DFT results

crystal; space group; functional; remark; result; experimental value
CaFe2O4; Cmcm; r2SCAN; -; E_f -2.13 eV/atom; CaFe2O4 (Pnma): formation enthalpy -1530.9 kJ/mol (298 K)
orthorhombic MnGa₂O₄; Imma, orthorhombic; r2SCAN; -; net spin moment 0.00 μB per atom; -
LaRhIn2; Cmcm; r²SCAN+rVV10, for the best-conducting or the mean polarisation; above a zero of ε1 at 1.11 eV that is too damped to count; lowest plasmon energy (best-conducting or mean polarization) 12.65 eV; -
SrCa3La2Sb2O12; P1; r²SCANh; -; calculated energy gap 5.66 eV; -
orthorhombic CsGeB₃O₇; Pna2₁, orthorhombic; r2SCAN; -; net spin moment 0.00 μB per atom; -
monoclinic Nd₃CuGa₃; C2/m, monoclinic; r2SCAN; -; K_0 62 GPa; -
orthorhombic Zr₂SnSi₃; Pmmn, orthorhombic; the bands' velocities (r²SCAN, with PBEsol's spin-orbit correction); -; plasma frequency (r2SCAN, with any SOC correction) 3.32 eV; -
monoclinic Ag₂In₂GeS₆; Cc, monoclinic; r2SCAN; -; K_0 37 GPa; -
orthorhombic GeO; P2₁2₁2₁, orthorhombic; r2SCAN; -; E_f -1.17 eV/atom; GeO (phase not stated): formation enthalpy -261.9 kJ/mol (298.15 K, brown form)
γ-Mg₂GeO₄; -; a fit to the RPA's screening (on r²SCAN's bands); -; screening wavenumber 1.46 Å⁻¹; -
orthorhombic Hg₄TeS₃; Pmn2₁, orthorhombic; r²SCAN+rVV10; -; "density 7.70 g cm⁻³; formation energy with respect to competing phases 46 meV atom⁻¹; cohesive energy of the solid 2.01 eV/atom"; -
fcc Fe₂₃B₆; -; r2SCAN; -; K_0 191 GPa; -